Calculated properties

r2SCAN+U predicts that ZnCrP2O7 in P-1 has a bulk modulus K of 122 GPa. r2SCAN gives Y2MnGe3 in Pmm2 a bulk modulus K of 80 GPa. r2SCAN gives tetragonal CrRuIr6 in P4/mmm a bulk modulus K of 336 GPa. r2SCAN gives Ca3(BO3)2 in P-1 a bulk modulus K of 91 GPa. r2SCAN gives monoclinic La8FeNi2 in C2/m a bulk modulus K of 25 GPa. r2SCAN predicts that tetragonal La2Sc2Sn2O in I4/mmm has a bulk modulus K of 75 GPa. r2SCAN gives orthorhombic V3Ni2Rh3 in Pmmm a bulk modulus K of 238 GPa. r2SCAN predicts that Sr3Rh7P2 in R-3m has a bulk modulus K of 108 GPa. r2SCAN predicts that Ba7In(BO3)6 in R-3 has a bulk modulus K of 64 GPa. r2SCAN+U predicts that monoclinic Mn3Cr3Sn2O16 in Cm has a bulk modulus K of 142 GPa. r2SCAN+U predicts that MgCr2O2(PO4)2 in P-1 has a bulk modulus K of 121 GPa. r2SCAN predicts that cubic Ca2ZnSn in Fm-3m has a bulk modulus K of 38 GPa.